First-principles data

Calculations on a sheet of CaI2 with GGA-PBEsol yield an electron affinity χ of 2.9 eV. With PBE0@PBE, we obtain for a two-dimensional (2D) nanosheet of InSbSe2Te (keeping the BiSbSe2Te lattice) (remark: doubtful) an electron affinity χ of 4.5 eV. Calculations on a two-dimensional (2D) nanosheet of GeTe (+2% in-plane biaxial strain) with HSE06@PBE yield an electron affinity χ of 3.3 eV. With GGA-PBEsol, we obtain for a two-dimensional (2D) nanosheet of PtSSe (+1.2% in-plane biaxial strain) (remark: doubtful) an electron affinity χ of 4.6 eV.